Computed values

Task: estimate the r2SCAN meta-GGA result for ScMgAgSn (Pmmm).
Answer: density of states at the Fermi level 0.41 per eV per atom

Q: What does r2SCAN meta-GGA give for Ta₂RhPt (Cmmm)?
A: The density of states at the Fermi level is 0.64 per eV per atom.

Task: estimate the r2SCAN meta-GGA result for Sc₃Cu₂Zn₇ (R-3m).
Answer: density of states at the Fermi level 0.60 per eV per atom

Task: estimate the r2SCAN meta-GGA result for Sc₂Ru₅SnB₂ (P4/mbm).
Answer: density of states at the Fermi level 0.79 per eV per atom

Q: What does r2SCAN meta-GGA give for Au₄ZnBi (P4/mmm)?
A: The density of states at the Fermi level is 0.29 per eV per atom.

Q: What does r2SCAN meta-GGA give for EuHfGe₂O₇ (C2)?
A: The density of states at the Fermi level is 0.14 per eV per atom.

Q: What does r2SCAN meta-GGA give for BaCuAgGe₂ (I-4m2)?
A: The density of states at the Fermi level is 0.36 per eV per atom.

Task: estimate the r2SCAN+rVV10 result for CrVSe₄ (P2/m).
Answer: density of states at the Fermi level 0.16 per eV per atom

Q: What does r2SCAN meta-GGA give for Ti3Mn5B2 (P4/mbm)?
A: The density of states at the Fermi level is 0.43 per eV per atom.

Task: estimate the r2SCAN meta-GGA result for Sr₂Rh₃Ga (R-3m).
Answer: density of states at the Fermi level 0.40 per eV per atom

Task: estimate the r2SCAN meta-GGA result for Ca2Pd6Zn9 (P6/mmm).
Answer: density of states at the Fermi level 0.31 per eV per atom

Q: What does r2SCAN meta-GGA give for Rh₅Ge₃ (Pbam)?
A: The density of states at the Fermi level is 0.61 per eV per atom.

Task: estimate the r2SCAN meta-GGA result for MnRu₂As (Fm-3m).
Answer: density of states at the Fermi level 0.44 per eV per atom

Task: estimate the r2SCAN meta-GGA result for Sc3Au (Pnma).
Answer: density of states at the Fermi level 0.25 per eV per atom

Q: What does r2SCAN meta-GGA give for BaLaPt2 (R-3m)?
A: The density of states at the Fermi level is 0.52 per eV per atom.

Task: estimate the r2SCAN meta-GGA result for FeRh₂B (Pnma).
Answer: density of states at the Fermi level 0.43 per eV per atom

Task: estimate the r2SCAN meta-GGA result for Ag₂Al₅ (R-3m).
Answer: density of states at the Fermi level 0.35 per eV per atom

Q: What does r2SCAN meta-GGA give for Ti₃Ni₂ (Pmmm)?
A: The density of states at the Fermi level is 0.97 per eV per atom.

Task: estimate the r2SCAN meta-GGA result for AgZnGa₅ (C2/c).
Answer: density of states at the Fermi level 0.32 per eV per atom

Q: What does r2SCAN meta-GGA give for cubic titanium disulfide (Fd-3m)?
A: The density of states at the Fermi level is 0.025 per eV per atom.

Q: What does r2SCAN meta-GGA give for Zr₂NiRhCu₂In₂ (P-4m2)?
A: The density of states at the Fermi level is 0.62 per eV per atom.

Q: What does r2SCAN meta-GGA give for Mg₄Pd₂AgAu (R-3m)?
A: The density of states at the Fermi level is 0.33 per eV per atom.

Q: What does r2SCAN meta-GGA give for Sc₃OsAl₃Si₂ (P-62m)?
A: The density of states at the Fermi level is 0.21 per eV per atom.

Q: What does r2SCAN meta-GGA give for NbMo₈ (I4/mmm)?
A: The density of states at the Fermi level is 0.45 per eV per atom.